First-principles data

r²SCAN+rVV10 gives La16OsPd15Sb32 (I-42m) a ΔHf of -1.0 eV atom⁻¹.
r²SCAN+rVV10 predicts that Ba2ZnIn3 (Cm) has a ΔHf of -0.6 eV atom⁻¹.
r²SCAN gives ScPtGa (Pnma) a ΔHf of -1.2 eV atom⁻¹.
HSE06+D3 gives RuW17Se36 (Amm2) a ΔHf of -0.6 eV atom⁻¹.
r²SCAN+rVV10 gives OsSbTe (P2_1/c) a ΔHf of -0.1 eV atom⁻¹.
r²SCAN gives Cd3BeSe4 (I-42m) a ΔHf of -0.8 eV atom⁻¹.
r²SCAN gives MoRuP (Pnma) a ΔHf of -0.6 eV atom⁻¹.
HSEsol predicts that Cs16Ag7Nd8VBr48 (I4/mmm) has a ΔHf of -1.7 eV atom⁻¹.
r²SCAN predicts that InNb3O9 (Cc) has a ΔHf of -2.7 eV atom⁻¹.
r²SCAN+rVV10 gives Cu2HfSe3 (C2/m) a ΔHf of -0.9 eV atom⁻¹.
r²SCAN gives Sc3NiGe2 (Pnma) a ΔHf of -0.8 eV atom⁻¹.
r²SCAN predicts that Sc2MgRh4Ge3 (P-4m2) has a ΔHf of -0.7 eV atom⁻¹.
r²SCAN+rVV10 gives La2SnTe (R-3m) a ΔHf of -1.4 eV atom⁻¹.
r²SCAN gives Sn2Te3O8 (Cmcm) a ΔHf of -1.1 eV atom⁻¹.
r²SCAN predicts that LaRhTeO6 (P-31c) has a ΔHf of -1.9 eV atom⁻¹.
r²SCANh predicts that Ag8BiGa7O16 (C2/m) has a ΔHf of -1.3 eV atom⁻¹.